Task: estimate the PET-OMAD-S (machine-learned potential) result for cubic ordered Na0.75Li0.25F [Pm-3m, no. 221] (remark: doubtful: the cell and its end members may not have kept one structure).
Answer: energy of mixing from LiF and NaF in the Fm-3m structure 53.05 meV/atom